Compound & System & Theory & Remark & Result \\
\hline
amorphous In-Ga-Zn oxide (In:Ga:Zn = 3:1:1) & In atom (bonded to 6 O; 2.81 Å from the defect) at interstitial H (charge +1; as a hydroxyl; nearest metals In at 2.6 Å, Ga at 2.7 Å, In at 2.7 Å, In at 2.8 Å and In at 2.8 Å) & r2SCAN & such values missed their lab check, which had only other elements; a learned potential made the glass & indium-115 quadrupolar coupling C_Q -189 MHz; electric field gradient asymmetry parameter 0.36 \\
amorphous In-Zn oxide (In:Zn = 5:1) & In atom (bonded to 5 O at 2.10 to 2.21 Å), defect-free, quenched sample 3 & HSE06 on r²SCAN geometries & such values missed their lab check, which had only other elements; a learned potential made the glass & indium-115 quadrupolar coupling C_Q 167 MHz \\
amorphous In-Ga oxide (In:Ga = 2:1) & In atom (bonded to 6 O; 2.55 Å from the defect) at interstitial H (charge +1; as a hydroxyl; nearest metals In at 2.5 Å, In at 2.6 Å, In at 2.8 Å, Ga at 2.8 Å and In at 3.1 Å) & r2SCAN & such values missed their lab check, which had only other elements; a learned potential made the glass & indium-115 quadrupolar coupling C_Q 111 MHz; electric field gradient asymmetry parameter 0.77 \\
amorphous In-Zn mixed oxide with a molar In-to-Zn ratio of 1:3 & In atom (bonded to 5 O; 3.13 Å from the defect) at an O vacancy holding one H (charge -1; as H on metal; the missing O was bonded to 1 In and 3 Zn; nearest metals Zn at 1.9 Å, Zn at 2.0 Å, Zn at 2.1 Å, In at 2.2 Å and Zn at 3.1 Å) & LAK on r²SCAN geometries & such values missed their lab check, which had only other elements; a learned potential made the glass; it may ionize in a larger cell; metals trap two of the electrons, and in HSE06 such forms are almost never as stable as charge +1 & indium-115 quadrupolar coupling C_Q 246 MHz \\
amorphous In-Zn mixed oxide with a molar In-to-Zn ratio of 1:2 & In atom (neighbours O at 2.14, 2.16, 2.20, 2.23 and 2.25 Å; H at 1.90 Å; nearest metal Zn at 3.00 Å; 1.9 Å from the defect) at an O vacancy holding one H (charge +1; as H on metal; the missing O was bonded to 2 In and 2 Zn; nearest metals Zn at 1.9 Å, In at 2.0 Å, Zn at 2.3 Å, In at 2.4 Å and Zn at 3.3 Å) & HSE06 on r²SCAN geometries & such values missed their lab check, which had only other elements; a learned potential made the glass & indium-115 quadrupolar coupling C_Q -70 MHz; electric field gradient asymmetry parameter 0.68 \\
amorphous-phase In$_2$O$_3$ & In atom (bonded to 6 O at 2.12 to 2.31 Å), defect-free, melt-quenched sample 7 & r2SCAN & such values missed their lab check, which had only other elements; a learned potential made the glass & indium-115 quadrupolar coupling C_Q 124 MHz; electric field gradient asymmetry parameter 0.69 \\
amorphous In-Ga-Zn oxide (In:Ga:Zn = 2:3:1) & In atom (bonded to 6 O; to 5 O without the defect; 2.61 Å from the defect) at interstitial H (charge -1; as a hydroxyl; nearest metals Ga at 2.3 Å, Zn at 2.5 Å, In at 2.6 Å, Ga at 3.1 Å and In at 3.1 Å) & r2SCAN & such values missed their lab check, which had only other elements; a learned potential made the glass; metals trap two of the electrons, and in HSE06 such forms are almost never as stable as charge +1; includes a lasting rearrangement of the glass & indium-115 quadrupolar coupling C_Q -315 MHz; electric field gradient asymmetry parameter 0.64 \\
a-In–Ga–Zn–O with cation ratio In:Ga:Zn = 4:1:1 & In atom (bonded to 6 O; 2.83 Å from the defect) at interstitial H (charge -1; as a hydroxyl; nearest metals Zn at 2.4 Å, In at 2.5 Å, Zn at 2.7 Å, In at 2.8 Å and In at 3.0 Å) & r2SCAN & such values missed their lab check, which had only other elements; a learned potential made the glass; it may ionize in a larger cell; metals trap two of the electrons, and in HSE06 such forms are almost never as stable as charge +1 & indium-115 quadrupolar coupling C_Q 193 MHz; electric field gradient asymmetry parameter 0.59 \\
low-density a-InGaZnO$_4$ model with ρ = 5.24 g·cm⁻³ & In atom (with a share of the trapped electrons; neighbours O at 2.07, 2.18, 2.20, 2.37 and 2.37 Å; nearest metal In at 2.83 Å; 2.79 Å from the defect) at interstitial H (charge -1; as a hydroxyl; nearest metals Zn at 2.5 Å, Zn at 2.6 Å, In at 2.8 Å, Ga at 2.9 Å and Zn at 3.1 Å) & HSE06 on r²SCAN geometries & such values missed their lab check, which had only other elements; a learned potential made the glass; the structure isn't a minimum in HSE06; metals trap two of the electrons, and in HSE06 such forms are almost never as stable as charge +1 & indium-115 quadrupolar coupling C_Q -211 MHz; electric field gradient asymmetry parameter 0.33 \\
amorphous In-Zn oxide (In:Zn = 2:1) & In atom (bonded to 6 O; 3.84 Å from the defect) at an O vacancy holding two H (charge 0; as two H on metals; the missing O was bonded to 3 In and 1 Zn; nearest metals In at 2.0 Å, In at 2.1 Å, In at 2.4 Å, Zn at 2.7 Å and In at 3.3 Å) & HSE06 on r²SCAN geometries & such values missed their lab check, which had only other elements; a learned potential made the glass & indium-115 quadrupolar coupling C_Q 336 MHz \\
amorphous In-Ga-Zn oxide (In:Ga:Zn = 3:2:1) & In atom (bonded to 6 O at 2.07 to 2.43 Å), defect-free, quenched sample 8 & r2SCAN & such values missed their lab check, which had only other elements; a learned potential made the glass & indium-115 quadrupolar coupling C_Q 189 MHz; electric field gradient asymmetry parameter 0.71 \\
a-In–Ga–Zn–O with cation ratio In:Ga:Zn = 2:1:3 & In atom (bonded to 6 O; 2.87 Å from the defect) at an O vacancy holding two H (charge +2; as one H on metal and a hydroxyl; the missing O was bonded to 4 In; nearest metals In at 2.2 Å, In at 2.2 Å, In at 2.5 Å, Zn at 3.0 Å and In at 3.1 Å) & r2SCAN & such values missed their lab check, which had only other elements; a learned potential made the glass; includes a lasting rearrangement of the glass & indium-115 quadrupolar coupling C_Q 225 MHz; electric field gradient asymmetry parameter 0.04 \\
amorphous In-Ga oxide (In:Ga = 1:1) & In atom (bonded to 6 O; 3.16 Å from the defect) at interstitial H (charge -1; as a hydroxyl; nearest metals Ga at 2.3 Å, Ga at 2.5 Å, In at 2.5 Å, In at 3.2 Å and In at 3.2 Å) & r2SCAN & such values missed their lab check, which had only other elements; a learned potential made the glass; metals trap two of the electrons, and in HSE06 such forms are almost never as stable as charge +1; includes a lasting rearrangement of the glass & indium-115 quadrupolar coupling C_Q -239 MHz; electric field gradient asymmetry parameter 0.55 \\
a-In–Ga–Zn–O with cation ratio In:Ga:Zn = 10:1:1 & In atom (bonded to 6 O at 2.10 to 2.37 Å), defect-free, melt-quenched sample 6 & HSE06 on r²SCAN geometries & such values missed their lab check, which had only other elements; a learned potential made the glass & indium-115 quadrupolar coupling C_Q -194 MHz \\